Calculated properties

At the r2SCAN+rVV10 level, the band of the O-H stretch of weakly hydrogen-bonded OH bonded to Si (the higher in wavenumber of 2 such; one mode per cell) at the reacting site before the step O-HfI3* + H2O → O-HfI2(OH)* + HI (earlier: HfI4 binds at O-H and loses I as HI) on α-cristobalite SiO2(101) with 4.9 single silanols per nm² (1.6 nm² cell) shows a mean length of the stretching bonds of 0.963 Å, a Cartesian force constant between the bond's two atoms (along the bond) of 49.4 eV/Å² and a hydrogen-bond length from H to O of 2.49 Å.